TiC [Fm3̄m], interstitial P (Pᵢ) diffusion, at rest: P in a C site, C expelled, highest 3D-diffusion saddle, P neighbours 2 C, 1 Ti, host Ti off lattice sites by r2SCAN -> shortest P-C distance 1.68 Å, shortest P-Ti distance 2.03 Å, distance of P from the nearest ideal Ti site (a vacated one) 1.24 Å, length of P's hop 2.16 Å